Computed values

WPdPt (Cmcm, #63); LDA (VWN); D(E) averaged from about 0.2 eV below to about 0.2 eV above E<sub>F</sub> 0.633 states/eV per atom
Mn<sub>3</sub>Zn<sub>2</sub>Al (Cmmm, #65); PBEsol; D(E) averaged from about 0.2 eV below to about 0.2 eV above E<sub>F</sub> 0.600 states/eV per atom; spin polarization ratio near the Fermi energy -30.14 %; Hill-averaged shear modulus G<sub>H</sub> 73.69 GPa; VRH Young's modulus 186.5 GPa; max. atomic spin moment m<sub>s</sub> 2.696 μB; VRH Poisson's ratio 0.266
Zr<sub>3</sub>ON (R32, #155); LAK; D(E) averaged from about 0.2 eV below to about 0.2 eV above E<sub>F</sub> 0.397 states/eV per atom
Co2Pt2IrAl (P4mm); PBEsol; D(E) averaged from about 0.2 eV below to about 0.2 eV above E<sub>F</sub> 1.090 states/eV per atom; spin polarization ratio near the Fermi energy -41.50 %; Hill-averaged shear modulus G<sub>H</sub> 103.6 GPa; VRH Young's modulus 271.9 GPa; C<sub>11</sub> 422.1 GPa; C<sub>12</sub> 113.7 GPa
BaLa<sub>3</sub>Pd (I4mm, #107), using the BaSr<sub>3</sub>Pd cell parameters; r²SCAN+D3(BJ)-ATM; D(E) averaged from about 0.2 eV below to about 0.2 eV above E<sub>F</sub> 2.115 states/eV per atom
AuSn<sub>2</sub> (Fm-3m, #225); rSCAN; D(E) averaged from about 0.2 eV below to about 0.2 eV above E<sub>F</sub> 0.510 states/eV per atom
SrMgSn<sub>3</sub> (I-4m2, #119); PBEsol; D(E) averaged from about 0.2 eV below to about 0.2 eV above E<sub>F</sub> 0.495 states/eV per atom; Hill-averaged shear modulus G<sub>H</sub> 7.41 GPa; VRH Young's modulus 20.95 GPa; C<sub>11</sub> 45.55 GPa; C<sub>12</sub> 33.66 GPa; C<sub>13</sub> 36.24 GPa
VMo<sub>2</sub>NbC<sub>4</sub> (Cmmm, #65); PBEsol; D(E) averaged from about 0.2 eV below to about 0.2 eV above E<sub>F</sub> 0.506 states/eV per atom; Hill-averaged shear modulus G<sub>H</sub> 203.5 GPa; VRH Young's modulus 509.1 GPa; VRH Poisson's ratio 0.251; polycrystalline longitudinal sound velocity 8.770 km s⁻¹; transverse sound velocity v<sub>t</sub> of the polycrystalline aggregate 5.060 km s⁻¹
Sn<sub>5</sub>Pb<sub>2</sub>Si<sub>3</sub> (R3m, #160); HSE06; D(E) averaged from about 0.2 eV below to about 0.2 eV above E<sub>F</sub> 0.265 states/eV per atom
Bi<sub>3</sub>AlO (Pm-3m, #221); vdW-DF3-opt1; D(E) averaged from about 0.2 eV below to about 0.2 eV above E<sub>F</sub> 0.663 states/eV per atom; C<sub>11</sub> 100.3 GPa; C<sub>12</sub> 47.75 GPa; C<sub>44</sub> -9.05 GPa
PtAg<sub>3</sub> (Pm-3m, #221), +1% uniaxial deformation along [001]; vdW-DF2; D(E) averaged from about 0.2 eV below to about 0.2 eV above E<sub>F</sub> 0.287 states/eV per atom; mean Fermi speed 9.819 10⁵ m/s; ΔE vs. the undeformed cell 0.343 meV atom⁻¹; uniaxial stress (tension positive) 0.503 GPa
Fe<sub>2</sub>Ni<sub>3</sub>Pt (P4/mmm, #123); HSE06 (remark: doubtful: it relaxed to a cell whose proportions differ from the given one's by over 8%); D(E) averaged from about 0.2 eV below to about 0.2 eV above E<sub>F</sub> 0.336 states/eV per atom; spin polarization ratio near the Fermi energy -36.53 %; max. atomic spin moment m<sub>s</sub> 3.450 μB